Calculated properties

Calculations on famatinite Cu3SbS4 in I-42m with r2SCAN+D4 yield an electronic DOS in a window of about ±0.4 eV centered on the Fermi energy of 0.224 states/eV per atom.

Calculations on neutral V_Ca (next to 7 Au, 1 Ca and 6 Sn) in Ca2Au3Sn2 in C2/m (42 atoms per supercell) with WC yield an electronic DOS in a window of about ±0.4 eV centered on the Fermi energy of 0.373 states/eV per atom.

With r2SCAN+rVV10, we obtain for MgNi6In5 in C2/m an electronic DOS in a window of about ±0.4 eV centered on the Fermi energy of 0.523 states/eV per atom.

With optB88-vdW, we obtain for VCo3 in Pm-3m an electronic DOS in a window of about ±0.4 eV centered on the Fermi energy of 0.994 states/eV per atom.

With r2SCAN+D4, we obtain for neutral H_i in Ba4Mg5La in P4/mmm (40 atoms per supercell) an electronic DOS in a window of about ±0.4 eV centered on the Fermi energy of 0.910 states/eV per atom.

Calculations on neutral V_Pd in BaLaPd2As2 in P-3m1 (24 atoms per supercell) with HSE06 yield an electronic DOS in a window of about ±0.4 eV centered on the Fermi energy of 0.265 states/eV per atom.

Calculations on Ag_Cu in Hf3Cu2Al7 in C2/m (1 in every 6 substituted) with BEEF-vdW yield an electronic DOS in a window of about ±0.4 eV centered on the Fermi energy of 0.364 states/eV per atom.

Calculations on neutral V_In in ZrAuIn in P63/mmc (36 atoms per supercell) with r2SCAN+SOC yield an electronic DOS in a window of about ±0.4 eV centered on the Fermi energy of 0.421 states/eV per atom.

With r²SCAN, we obtain for Ag_Cu (next to 10 Cu and 2 Rh) in RhCu8 in I4/mmm (1 in every 24 substituted) an electronic DOS in a window of about ±0.4 eV centered on the Fermi energy of 0.440 states/eV per atom.

With r²SCAN, we obtain for neutral H_i in NdPd3S4 in Pm-3n (32 atoms per supercell) an electronic DOS in a window of about ±0.4 eV centered on the Fermi energy of 0.361 states/eV per atom, a near-EF spin polarization of 23.27 %, a net magnetic moment of the simulation cell (spin only) of 12.03 μ_B and a largest on-site spin moment of 2.740 μ_B.

With PBEsol, we obtain for N substituting for O (6-fold site) in BaLaFeNbO6 in I-4 (1 in 24) an electronic DOS in a window of about ±0.4 eV centered on the Fermi energy of 0.290 states/eV per atom, a near-EF spin polarization of -94.02 %, a net magnetic moment of the simulation cell (spin only) of 17 μ_B and a largest on-site spin moment of 3.584 μ_B.

Calculations on Pt6Al5In3Si in R3 with r²SCAN yield an electronic DOS in a window of about ±0.4 eV centered on the Fermi energy of 0.179 states/eV per atom, a G_VRH of 65.12 GPa, a polycrystalline Young's modulus (Hill) of 171.5 GPa, a mixing energy relative to Pt6In8Si and Pt6Al8Si in the R-3 structure of 59.87 meV/atom, a ν_VRH of 0.317 and a polycrystalline longitudinal sound velocity of 4.738 km/s.

Calculations on Y_Au (next to 10 Au and 2 Sn) in zeta′-Au5Sn (1 in every 20 substituted) with HSE03 yield an electronic DOS in a window of about ±0.4 eV centered on the Fermi energy of 0.278 states/eV per atom.

With BEEF-vdW, we obtain for neutral Ni_P in ZrNi4P2 in P42/mnm (28 atoms per supercell) an electronic DOS in a window of about ±0.4 eV centered on the Fermi energy of 0.796 states/eV per atom.

With TASK, we obtain for neutral Se_i in HfZr3Se6Te2 in P3m1 (36 atoms per supercell) an electronic DOS in a window of about ±0.4 eV centered on the Fermi energy of 0.175 states/eV per atom.

With PBEsol, we obtain for AuCu2InS4 in I-42m (remark: doubtful: the average over energy may be far from the value at the Fermi level itself, and can even change the other way) an electronic DOS in a window of about ±0.4 eV centered on the Fermi energy of 0.553 states/eV per atom.